Calculated properties

| Formula | Space group | Case | Theory | Result |
|---|---|---|---|---|
| Mg1 Se2 Te2 Zn3 | Cmm2 | - | HSE | energy of formation -0.8 eV per atom |
| SrPb2Te2Se | Immm | - | r²SCAN | volume 34 Å³ per atom |
| (100) Mg1 O2 Zn1 surface | Pna2_1 | 8.5 Å film | PBEsol+D3 | electron affinity 3.4 eV |
| Bi1 Nb4 Sb3 Zr4 | Amm2 | - | r²SCAN | volume 22 Å³ per atom |